{"formula": "Ru(CH2CHCHCH2)(PhEt) adsorbed on Ru(0001) precovered with 5.0 O per nm²", "case": "1.59 nm² cell, PhEt: ethylbenzene", "xc": "RPBE//rev-vdW-DF2", "remark": "the same calculation in rev-vdW-DF2 missed its lab check on clean surfaces; a pose with a barely broken bond is lower; an adsorbed state may be short-lived; a bond is so stretched that an adsorbate may be little more than its pieces", "change in adsorption energy from the clean surface (positive if weaker) [eV]": 1.32}
{"formula": "CHOH adsorbed on Mo(321) precovered with 1.2 PhEt per nm²", "case": "1.67 nm² cell, PhEt: ethylbenzene", "xc": "optB88-vdW//rev-vdW-DF2", "remark": "the same calculation in rev-vdW-DF2 missed its lab check on clean surfaces; the clean surface's cell may differ in width", "change in adsorption energy from the clean surface (positive if weaker) [eV]": -0.07}